First-principles data

crystal; system; functional; remark; result
second transition state in the aqueous oxidation of the Ge-Ge bond of Ge(GeH3)2F-GeH3 (a cluster model of germanium) by HO2⁻; "3 further explicit waters, etchant at 1 mol/L, multistep oxidation; at this point: Ge-O forms, Ge-Ge breaks and O-O breaks"; ωB97M-V/SMD//B3LYP-D4; -; "Ge-Ge Wiberg bond order (bond to the leaving group) 0.62; intrinsic atomic orbital charge on the central Ge 0.69 e; intrinsic atomic orbital charge on the leaving Ge 0.17 e"
transition state in the aqueous oxidation of the Ge-Ge bond of GeH2(GeH3)-GeH3 (a cluster model of germanium) by H2SO5; "3 further explicit waters, etchant at 1 mol/L, its parts already together, one-step oxidation; at this point: 2 Ge-O bonds form, Ge-Ge breaks and O-O breaks"; ωB97M-V/SMD//B3LYP-D4; probably too high, as this functional overestimates saddles with a long O-O bond; "Ge-Ge Wiberg bond order (bond to the leaving group) 0.75; intrinsic atomic orbital charge on the central Ge 0.21 e; intrinsic atomic orbital charge on the leaving Ge 0.37 e; Ge-O Wiberg bond order (forming bond) 0.20"
second transition state in the aqueous cleavage of the Ge-Ge bond of GeF3-GeH3 (a cluster model of germanium) by HF2⁻; "3 further explicit waters, etchant at 1 mol/L, associative path; at this point: Ge-F forms and H transfer"; ωB97M-V/SMD//B3LYP-D4; -; "Ge-Ge Wiberg bond order (bond to the leaving group) 0.90; intrinsic atomic orbital charge on the central Ge 1.48 e; intrinsic atomic orbital charge on the leaving Ge 0.27 e; Ge-F Wiberg bond order (forming bond) 0.15"
first transition state in the aqueous cleavage of the Ge-Ge bond of GeH(GeH3)(OH)-GeH3 (a cluster model of germanium) by F⁻; "3 further explicit waters, etchant at 1 mol/L, direct path with no adduct; at this point: Ge-F forms and Ge-Ge breaks"; ωB97M-V/SMD//B3LYP-D4; -; "Ge-Ge Wiberg bond order (bond to the leaving group) 0.20; intrinsic atomic orbital charge on the central Ge 1.02 e; intrinsic atomic orbital charge on the leaving Ge -0.38 e; Ge-F Wiberg bond order (forming bond) 0.51"
the seventh transition state in the aqueous oxidation of the Ge-Ge bond of GeF3-GeH3 (a cluster model of germanium) by HO2⁻; "3 further explicit waters, etchant at 1 mol/L, multistep oxidation; at this point: Ge-O forms, O-O breaks and H transfer"; ωB97M-V/SMD//B3LYP-D4; probably too high, as this functional overestimates saddles with a long O-O bond; "Ge-Ge Wiberg bond order (bond to the leaving group) 0.06; intrinsic atomic orbital charge on the central Ge 1.16 e; intrinsic atomic orbital charge on the leaving Ge 0.80 e; Ge-O Wiberg bond order (forming bond) 0.50"
first transition state in the aqueous oxidation of the Ge-Ge bond of Ge(GeH3)(OH)2-GeH3 (a cluster model of germanium) by HOCl; "3 further explicit waters, etchant at 1 mol/L, multistep oxidation; at this point: Ge-O forms and 3 H transfers"; ωB97M-V/SMD//B3LYP-D4; -; "Ge-Ge Wiberg bond order (bond to the leaving group) 0.92; intrinsic atomic orbital charge on the central Ge 0.91 e; intrinsic atomic orbital charge on the leaving Ge 0.25 e; Ge-O Wiberg bond order (forming bond) 0.29"
first transition state in the aqueous cleavage of the Ge-Ge bond of Ge(SiH3)2(OH)-GeH3 (a cluster model of SiGe) by HF2⁻; "3 further explicit waters, etchant at 1 mol/L, direct path with no adduct; at this point: Ge-F forms and Ge-Ge breaks"; ωB97M-V/SMD//B3LYP-D4; -; "Ge-Ge Wiberg bond order (bond to the leaving group) 0.15; intrinsic atomic orbital charge on the central Ge 0.84 e; intrinsic atomic orbital charge on the leaving Ge -0.38 e; Ge-F Wiberg bond order (forming bond) 0.52"
first transition state in the aqueous cleavage of the Ge-Ge bond of GeH2F-GeH3 (a cluster model of germanium) by HF; "3 further explicit waters, etchant at 1 mol/L, associative path; at this point: Ge-F forms and 2 H transfers"; ωB97M-V/SMD//B3LYP-D4; -; "Ge-Ge Wiberg bond order (bond to the leaving group) 0.97; intrinsic atomic orbital charge on the central Ge 0.74 e; intrinsic atomic orbital charge on the leaving Ge 0.25 e; Ge-F Wiberg bond order (forming bond) 0.31"